r²SCAN molecular dynamics gives one impact of a neutral 25 eV F atom on monolayer of MoS2 (incident along the normal, on a line that passes 1.44 Å from S at the top and 1.89 Å from S at the top, slab at 0 K, depths below the host's highest atom, negative above it) (remark: one trajectory, not a mean) a kinetic energy of the substrate at t = 25.6 fs of 2.47 eV, a kinetic energy of the substrate at t = 34.8 fs of 3.31 eV, a kinetic energy of the substrate at t = 45.3 fs of 4.31 eV, a kinetic energy of the substrate at t = 60.6 fs of 3.22 eV, a kinetic energy of the substrate at t = 70.8 fs of 2.89 eV and a kinetic energy of the substrate at t = 112.2 fs of 5.79 eV.
r²SCAN molecular dynamics gives one impact of a neutral 50 eV Ar atom on F- and NH-containing amorphous Si3N4 after atomic rearrangement (incident along the normal, on a line that passes 0.33 Å from H 1.0 Å below the top and 0.78 Å from N 1.8 Å below the top, slab at 0 K, depths below the host's highest atom, negative above it) (remark: one trajectory, not a mean; a learned potential made the glass) a kinetic energy of the substrate at t = 24 fs of 12.59 eV, a kinetic energy of the substrate at t = 30.1 fs of 13.64 eV, a kinetic energy of the substrate at t = 44.2 fs of 15.48 eV, a kinetic energy of the substrate at t = 77.4 fs of 21.52 eV, a kinetic energy of the substrate at t = 198.6 fs of 13.88 eV and a kinetic energy of the substrate at t = 279.6 fs of 12.33 eV.
r²SCAN molecular dynamics gives one impact of a neutral 50 eV Ar atom on fluorinated monoclinic HfO2(-111), with 18.3 F per nm² (incident along the normal, on a line that passes 1.88 Å from F 1.8 Å above the top and 1.18 Å from F 1.2 Å above the top, slab at 0 K, depths below the host's highest atom, negative above it) (remark: one trajectory, not a mean) a kinetic energy of the substrate at t = 30.8 fs of 19.63 eV, a kinetic energy of the substrate at t = 151.4 fs of 13.61 eV, a kinetic energy of the substrate at t = 271.1 fs of 11.53 eV, a kinetic energy of the substrate at t = 325.1 fs of 11.40 eV, a kinetic energy of the substrate at t = 397.1 fs of 9.89 eV and a kinetic energy of the substrate at t = 439.1 fs of 9.84 eV.